Crystal & Symmetry & System & Functional & Remark & Result & observed \\
\hline
Sn2As5 & C2/m & - & r2SCAN & - & net moment 0.00 μB per atom & - \\
ordered Hf$_{0.5}$Zr$_{0.5}$O$_{2}$ & P-4m2, no. 115 & - & HSE06 & - & net moment 0.00 μB per atom & - \\
Mg$_{2}$Hg & P4/nmm, no. 129 & (110)-oriented surface & r2SCAN & - & work function 3.85 eV & - \\
MgAl$_{2}$SiN$_{4}$ & Pnma, no. 62 & - & r2SCAN+rVV10 & - & volume 10.5 Å³ per atom & - \\
GeAs & P63/mmc & - & HSE06+D3 & - & density 5.34 g/cm³; energy above competing phases 38 meV/atom & GeAs (tetragonal high-pressure phase (distorted NaCl), quenched, I4mm): density 6.1 g/cm³ (X-ray density) \\
SrCa2Co3N3 & Pmmm & - & r2SCAN & without scattering by spins & lattice thermal conductivity along a at 300 K by the Boltzmann equation in r2SCAN 37.10 W/(m K); lattice thermal conductivity along b at 300 K by the Boltzmann equation in r2SCAN 18.56 W/(m K); lattice thermal conductivity along c at 300 K by the Boltzmann equation in r2SCAN 5.83 W/(m K); mean lattice thermal conductivity with one isotope of each element at 300 K by the Boltzmann equation in r2SCAN 20.72 W/(m K); lattice thermal conductivity in its best direction at 300 K by the Boltzmann equation in r2SCAN 37.10 W/(m K) & - \\
Y$_{4}$Zn$_{3}$Ga & R-3m, no. 166 & - & r2SCAN & - & density 5.69 g/cm³; energy above competing phases 15 meV/atom; cohesive energy 3.43 eV/atom; states at Fermi level 0.86 per eV per atom & - \\
K$_{3}$NaNi$_{2}$O$_{4}$ & C2/m, no. 12 & temperature: 300, mass of: Na, mass: 39.1 & Boltzmann equation in r2SCAN+U, with Na's mass set to 39.1 & - & mean width of the phonons, as a share of their frequency, at 300 K by the Boltzmann equation in r2SCAN+U, with one element's mass changed 13.21 % & - \\
Al$_{20}$Si$_{4}$P$_{15}$ & Pmma, no. 51 & - & r2SCAN & - & energy of formation -0.53 eV per atom & - \\
PdO2 & Fd-3m & carriers: electrons & full matrix elements in PBEsol, on HSE06's bands & - & electron mobility from full matrix elements 65 cm²/(V s) & - \\
Ba$_{2}$AlSbTe$_{5}$ & Pnma, no. 62 & - & r2SCAN, of the electrons alone, at long wavelengths & - & birefringence 0.106; refractive index 2.856 & - \\
Tl$_{2}$ZnSiTe$_{4}$ & I-42m, no. 121 & - & r2SCAN+rVV10 & - & shear modulus 16 GPa; Young's modulus 40 GPa & - \\
Cu2MoO4 & C2/c & - & r2SCAN & - & net moment 0.00 μB per atom & - \\
ZnMoO4 & P2/c & - & r2SCAN with the gap of HSE06, with independent particles & - & highest principal refractive index at 450 nm 2.68 & - \\
Gd$_{2}$W$_{2}$MoO$_{12}$ & P2$_{1}$2$_{1}$2$_{1}$, no. 19 & - & HSE06 & - & electronic permittivity 2.51; lowest optical vibration at Γ 34 cm⁻¹; highest vibration at Γ, with the longitudinal shift 1028 cm⁻¹; width of negative permittivity between 770 and 1250 cm⁻¹ 128 cm⁻¹ & - \\
B$_{2}$O$_{3}$ & Aea2, no. 41 & temperature: 300 & HSE06 & - & lattice thermal conductivity along c at 300 K by the Boltzmann equation in HSE06 72.77 W/(m K) & B2O3 (amorphous): thermal conductivity 0.52 W/(m K) (298 K, hot-wire) \\
VIrGe & F-43m & (110) surface & r2SCAN & - & work function 4.48 eV & - \\
GaRh$_{3}$O$_{6}$ & R3, no. 146 & temperature: 900, bands: hse06, carriers: electrons, doping: 19 & perturbation theory (r2SCAN) & - & electronic permittivity, as AMSET was given it 10.1 & - \\
LaCuAsO & P4/nmm, no. 129 & - & r2SCAN & - & density 6.77 g/cm³; energy above competing phases -30 meV/atom; cohesive energy 5.32 eV/atom; states at Fermi level 0.37 per eV per atom & - \\
TlCuSe$_{4}$ & P2$_{1}$/c, no. 14 & - & DD-r2SCANH with spin-orbit coupling & - & excess of the least direct gap over the band gap by DD-r2SCANH 0.01 eV & - \\
PrW$_{2}$Si$_{2}$C & P4/mmm, no. 123 & (103)-oriented surface & r2SCAN & - & surface energy 1.86 J/m² & - \\
PrNi2B2C & I4/mmm & element: Ni & r2SCAN, harmonic & - & lowest optical phonon at Γ (negative if imaginary) by r2SCAN 137 cm⁻¹; highest phonon at Γ without the LO shift by r2SCAN 1248 cm⁻¹; lowest phonon among the waves that double the cell (negative if imaginary) by r2SCAN 94 cm⁻¹; most imaginary phonon (negative, or 0 if there is none) by r2SCAN 0 cm⁻¹; top of the phonon spectrum by r2SCAN 1252 cm⁻¹; mean phonon frequency by r2SCAN 367 cm⁻¹ & - \\
CsRbInSb$_{2}$ & Pnma, no. 62 & - & r2SCAN+rVV10 & - & energy of formation -0.56 eV per atom & - \\
SrNi$_{2}$Si & R-3m, no. 166 & (10-14)-oriented surface, spin-restricted & r2SCAN & - & work function 3.38 eV & - \\
Na3CaFe2(PO4)3 & Cmcm & - & HSE06, on the structure from r2SCAN+U & - & electronic permittivity 2.74 & - \\
GeTe$_{2}$ & I4$_{1}$/acd, no. 142 & (102)-oriented surface & r2SCAN & - & surface energy 0.22 J/m² & - \\
Ti$_{4}$Ir$_{3}$ & I4/mmm, no. 139 & - & r2SCAN & the magnetic order is undecided & net moment 0.10 μB per atom & - \\
Li$_{2}$HgSiTe$_{4}$ & I-42m, no. 121 & - & r2SCAN+rVV10 & - & density 5.22 g/cm³; energy above competing phases 12 meV/atom; cohesive energy 2.87 eV/atom & - \\
Nb$_{2}$MoO$_{8}$ & P2$_{1}$, no. 4 & - & HSE06, on the structure from r2SCAN+rVV10 & - & electronic permittivity in HSE06 5.31 & - \\
TiO2-OI & Pbca & (001) surface & r2SCAN & - & surface energy 1.23 J/m² & TiO2 (brookite, Pbca): mean surface energy 1 J/m² (calorimetry) \\
Hf2RhIr & Cmcm & - & LDA & - & bulk modulus 215 GPa & - \\
Rb$_{3}$As$_{9}$P$_{2}$ & Pbcn, no. 60 & - & DD-r2SCANH with spin-orbit coupling & - & calculated band gap 2.58 eV & - \\